Simulation summary

r²SCAN+rVV10 run on Mg2ZnWO6 [R3], Au substituting for Mg (site 2 of 2), 1 in 8 finished: substitution energy = 8.13 eV
HSE06 hybrid DFT run on chalcopyrite zinc tin diarsenide, Mg_Zn, substituted fraction x = 1/8 finished: substitution energy = -0.43 eV